Simulation summary

With PBE, we obtain for neutral antisite Ni on the Si sublattice (next to 4 Ni) in CoNi$_{3}$Si$_{8}$ (space group Pmmm, #47) (24-atom host supercell, chemical potentials taken from the elemental phases) (remark: doubtful: it includes the strain energy of another functional's geometry) an E$_{f}$ of -0.04 eV. With MACE-MPA-0+D3(BJ) (machine-learned potential), we obtain for neutral antisite Mg on the Sr sublattice in SrMg$_{2}$Bi$_{2}$ (space group P$\bar{3}$m1, #164) (30-atom host supercell, chemical potentials taken from the elemental phases) an E$_{f}$ of 2.22 eV. Calculations on a neutral Ta vacancy in rocksalt tantalum monocarbide (space group Fm$\bar{3}$m, #225) (Ta-rich case, periodic cell with 32 atoms) with PBEsol yield an E$_{f}$ of 4.56 eV. Calculations on a neutral S vacancy (next to 1 Ge and 2 Sn) in ordered Sn$_{0.5}$Ge$_{0.5}$S$_{0.5}$Se$_{0.5}$ (space group Pm, #6) (32-atom host supercell, chemical potentials taken from the elemental phases) with rVV10 yield an E$_{f}$ of 2.38 eV. With r2SCAN, we obtain for a neutral Na vacancy in sodium perrhenate (space group C2/c, #15) (24-atom host supercell, chemical potentials taken from the elemental phases) an E$_{f}$ of 6.28 eV. With MACE-MPA-0 (machine-learned potential), we obtain for a neutral Hf vacancy in monoclinic hafnia (space group P2$_{1}$/c, #14) (O-rich case, periodic cell with 24 atoms) an E$_{f}$ of 4.80 eV. Calculations on a neutral Ni vacancy in ThCr2Si2-type KNi$_{2}$Se$_{2}$ (25-atom host supercell, chemical potentials taken from the elemental phases) with SCAN (remark: doubtful: it includes the strain energy of another functional's geometry) yield an E$_{f}$ of 0.07 eV. Calculations on a neutral N vacancy (site 3 of 8) in GeSi5N8 (space group Pm) (28-atom cell, from the pure elements) with PBE (remark: doubtful: it includes the strain energy of another functional's geometry) yield an E$_{f}$ of 4.00 eV.